Within DFT (LDA), Al3P2As [P3m1] is found to have a c13 of 45.26 GPa, a c33 of 163.0 GPa and a c44 of 39.45 GPa.
Within DFT-PBE, ordered Ta0.2Nb0.8C [R-3m, rhombohedral] is found to have an a of 3.170 angstrom, a c-axis lattice parameter of 38.84 angstrom, a density ρ of 9.030 g/cm^3, a ⟨dNN⟩ of 2.238 angstrom, a d_min(C–first shell) of 2.231 angstrom and a longest C–neighbour distance in the first coordination sphere of 2.254 angstrom.
Within rev-vdW-DF2, ordered CdS0.5Se0.5 [R-3m, rhombohedral] (remark: doubtful) is found to have a density of electronic states g(E) within roughly 0.2 eV on either side of the Fermi level of 0.121 states/eV per atom.
rock-salt PbSe [Fm-3m] (-1% biaxial strain in the (111) plane) was studied in DFT-PBEsol (remark: doubtful: the gap is so narrow that the bands may be crossed or inverted), where its computed minimum direct band gap equals 0.167 eV. As measured, unstrained PbSe (rocksalt, Fm-3m) has a smallest direct gap of 0.29 eV (300 K, direct).
Pb2Ge5C [P3m1, trigonal] was studied in DFT-PBEsol, where its density ρ equals 6.870 g/cm^3, its ⟨dNN⟩ equals 2.422 angstrom, its a equals 3.999 angstrom, its c-axis lattice parameter equals 13.78 angstrom and its mean radius of the first coordination shell around the lead site equals 2.616 angstrom.
AsSbSeTe2 [R3m, rhombohedral] was studied in PET-MAD-S 1.6+D3(BJ) (machine-learned potential), where its formation enthalpy equals -0.13 eV per atom.
Within DFT-PBEsol, CaAl2HfO6 [Imm2, orthorhombic] is found to have a cell volume per atom of 10.0 Å3/atom.
RuIr3Ni2Si3 [P3m1, trigonal] (uniaxial strain ∥ [0001]: -3%) was studied in DFT-PBEsol, where its cell volume per atom equals 13.9 Å3/atom.